Simulation summary

r²SCAN gives Rh3KO6 [P6_3/m] (remark: the magnetic order is undecided) a maximum on-site magnetic moment of 0.14 μ_B, a μ0M of 0.06 T, an absolute value of the spin polarization at EF of 53 % and a lowest energy among non-FM spin configurations, referenced to FM of 3 meV per magnetic atom. r²SCAN predicts that Ru4HfGe2 [P4_2/mnm] has a modulus of rigidity of 69.2 GPa and an E-modulus of 189 GPa. r²SCAN gives In2Tl2PtPd2NiBa2 [Pm] an average volume per atom of 24.7 Å³/atom. r²SCAN gives WVO4 [Pbcn] a modulus of rigidity of 116 GPa and an E-modulus of 300 GPa. r²SCAN gives the (101) surface plane of Ga4RhSr [Pmma] a work function of 3.27 eV. r²SCAN+rVV10 gives SnGe2S6 [Fdd2] a mass density of 3.18 g/cm3, an energy relative to the most stable decomposition products of 38 meV atom⁻¹ and a cohesive energy of 3.72 eV atom⁻¹. r²SCAN predicts that Mg3AsN [Pnma] has an E_f of -0.90 eV atom⁻¹. HSE06 predicts that MgTlLiNaSbSe4 [P6_3mc] has a calculated band gap of 1.10 eV. r²SCAN+D4 gives the (001) surface of CuScI4 [C2/m] an ionization potential (IP) of 5.69 eV. r²SCAN+rVV10 gives the (-211) surface of CaMg2Mn2(CN2)5 [P-1] a semilocal EA of 1.73 eV and a semilocal IP of 4.31 eV. r²SCAN predicts that V4Mg2O9 [C2/c] has a Wulff shape elongation of 1.01, a degree of flatness of the equilibrium particle shape of 1.04, a weighted surface energy γ̄ (Wulff shape) of 1.27 J/m2, an energy of formation for a particle 5 nanometres in size of -2.640 eV atom⁻¹ and a sphericity Ψ of the equilibrium particle shape of 0.94. r²SCAN gives GaFe2 [Pnma] an average volume per atom of 12.4 Å³/atom. r²SCAN gives the (40-3) surface plane of La2BC [C2/m] a work function of 2.52 eV. r²SCAN gives CaLaAgHgO4 [P2/m] a bulk modulus B0 of 82 GPa. r²SCAN+rVV10 predicts that Hf5Bi2N4 [P-3m1] has a bulk modulus B0 of 105 GPa. r²SCAN predicts that Hf5Pb2H4 [I4/mmm] has a net magnetization of 0.00 μ_B/atom.